w-AlN, defect pair of Zr at the Al position and Ca at the Al position, charge -1, spin 1/2, about Cs symmetry, nucleus: N with 4 Al at 1.92 to 1.95 Å and 1 Zr at 2.73 Å, 2.73 Å from the atom with the most spin by DD-PBE0 on HSE06 geometries (remark: rough, as it's sensitive to the k-mesh) => isotropic ¹⁴N hfcc 3.05 MHz, axial part b of the ¹⁴N hyperfine interaction (A∥ = a_iso + 2b) 0.76 MHz